According to HSE06, S incorporated on the As sublattice (S_As) in ordered In0.75Al0.25As0.25Sb0.75 (space group Amm2) (on 1 of 4 sublattice sites) has a calculated energy gap between occupied and unoccupied states of 0.000 eV.
At the EAM (force field) level, a (010)-oriented surface of Al4CoCu5 (space group C2/m) (7.9-Å-thick slab) shows a surface energy σ of 1.23 J m⁻².
According to HSE06, a (001)-oriented surface of AlCoNb (space group Pnma) (10.9-Å-thick slab) has a WF of 4.06 eV.
At the HSE06 level, the neutral Al vacancy (V_Al) (10-fold site) in Al9Ni2Sr (space group P6/mmm) (calculated in a cell of 24 atoms) shows a density of states N(E) averaged over approximately EF ± 0.4 eV of 0.216 states/eV per atom.
At the LDA level, CrMoW (space group P4/nmm) shows a density of states N(E) averaged over approximately EF ± 0.2 eV of 0.667 states/eV per atom.
At the PBEsol level, Ta3Nb4CN6 (space group I4mm) shows an enthalpy of formation of -1.09 eV per atom.
At the LDA level, a (100)-oriented surface of AsBiSr3 (space group Pmmn) (9.6-Å-thick slab) (remark: doubtful: it includes the strain energy of another functional's geometry) shows a surface energy σ of 0.80 J m⁻².
At the rev-vdW-DF2 level, the neutral Mg vacancy (V_Mg) in AgMgPd2 (space group P4/mmm) (32-atom supercell, referenced to the pure elements) (remark: doubtful: it includes the strain energy of another functional's geometry) shows a formation enthalpy of 3.23 eV.